First-principles data

FeB-type titanium monoboride, (0 0 1) face, 9.1 Å film
functional: DFT (PBEsol)
surface energy: 3.40 J/m2

Ga₃AsSb₂ in I-4m2, Si_As, 1 in 5
functional: PBE+D3
substitution energy: 1.05 eV

indium(III) nitride in F-43m, (1 1 0) face, 8.8 Å film
functional: revPBE+D3(BJ)
EA: 4.54 eV
experiment: InN (P63mc): electron affinity 5.8 eV (approximate value)

Zn₄Te₂SeS in P-42m
functional: MACE-MPA-0 (machine-learned potential)
bulk modulus K: 51 GPa

PtSSe in P2₁/m, V_Pt⁰, 24-atom cell
functional: rev-vdW-DF2
remark: doubtful: the average over energy may be far from the value at the Fermi level itself, and can even change the other way
density of states within about 0.4 eV of the Fermi energy: 0.313 states/eV per atom

Ag in R-3m, (0001) surface, 14.2 Å film
functional: DFT (r2SCAN)
mean nearest-neighbour (NN) spacing: 2.887 Å
extent of the slab's atomic coordinates along the surface normal: 11.92 Å
shortest interatomic distance: 2.887 Å

Mo5As4 in I4/m, (110) surface, 6.8 Å film
functional: PET-OMat-S (machine-learned potential)
surface energy: 0.94 J/m2

TaMoS₂Se₂ in P-6m2, Cl_S, under -3% of biaxial strain in the (0001) plane (on the ordered crystal's own axes), 1 in 8
functional: rev-vdW-DF2
substitution energy: 0.97 eV

In₂Ga₂SeSTe₂, nanosheet
functional: DFT (PBE)
remark: doubtful
VBM depth below vacuum: 5.42 eV

WC-type molybdenum monophosphide, (11-20) face, 8.0 Å film
functional: DFT (PBEsol)
density of states within about 0.2 eV of the Fermi energy: 0.884 states/eV per atom

CdSe₂O₅ in C2/c, (0 0 1) face, 10.4 Å film
functional: DFT (PBEsol)
mean nearest-neighbour (NN) spacing: 1.770 Å
extent of the slab's atomic coordinates along the surface normal: 9.490 Å
shortest interatomic distance: 1.673 Å

Pt₂GeSi in Pmn2₁
functional: DFT (PBE)
remark: doubtful: it includes the strain energy of another functional's geometry
ΔEf: -0.51 eV atom⁻¹